Co₂CuFeLa₄Ge₈ (Cm), -3% biaxial strain parallel to (001) by DFT-LDA => calculated band-gap energy 0.00 eV
Au₂BaGeS₂Se₂ (P2₁2₁2) by r2SCAN meta-GGA => formation energy -0.85 eV atom⁻¹
HfZr2S2Te3Se (P1) by PET-MAD-S 1.6 (machine-learned potential) (remark: doubtful: it includes the strain energy of another functional's geometry) => energy per atom referenced to the Cm-ordered phase with 44% unlike pairs -2.717 meV/atom
PtCu (C2), -3.6% biaxial strain in the (100) plane by GGA-PBEsol => strain energy 49.52 meV/atom, mean in-plane stress σ∥ (positive = tensile) -17.54 GPa
ordered CuGa₀.₅Al₀.₅S₂ (I-4), uniaxial strain ε = -1.5% along [110] by SevenNet-0+D3(BJ) (machine-learned potential) => average volume per atom 18.1 Å³/atom
Hg₃PbSSe₃ (P3m1), -3% biaxial strain parallel to (0001) by vdW-DF => average volume per atom 32.8 Å³/atom
ZnCs₂ClI₃ (Immm) by r2SCAN meta-GGA => average volume per atom 41.1 Å³/atom
Co₅Rh (P-62m) by HSE12 (remark: doubtful: it relaxed to a cell whose proportions differ from the given one's by over 8%) => magnetization M 1.94 Bohr magnetons per atom
C₁₄H₁₆N₂S₆ (P-1), under an applied pressure of 4 GPa by DD-r²SCANH => calculated direct gap Eg,dir 2.032 eV
FeLaCN (P4/nmm), under an applied pressure of 15 GPa by MS2 => D(E) averaged from about 0.2 eV below to about 0.2 eV above EF 0.378 states/eV per atom
Sc3Zr2Co2 (C2/m), at 12 GPa by GGA-PBEsol => D(E) averaged from about 0.2 eV below to about 0.2 eV above EF 1.028 states/eV per atom
CoAgSn2 (P-3m1), on the lattice of CoCuSn2 by rSCAN => D(E) averaged from about 0.2 eV below to about 0.2 eV above EF 0.517 states/eV per atom, mean carrier speed at the Fermi energy 6.667 10⁵ m/s